Calculated properties

Compound	System	Functional	Wiberg bond order from Co to the ligand's alcohol O	WBI of the Co–O bond to the ligand's carboxyl group	WBI_min(Co–OH2)	Highest Wiberg bond index (WBI) between Co and a coordinated water molecule
Co(C4H4O6)(H2O)4⁺ (aq)	octahedral, singlet, ligand bound by 1 alcohol O and 1 carboxyl O, protonated at alcohol O and carboxyl O; ligand, in any protonation state: L-tartrate	ωB97M-V/SMD//B3LYP-D4 with no outer waters	0.56	0.46	0.25	0.35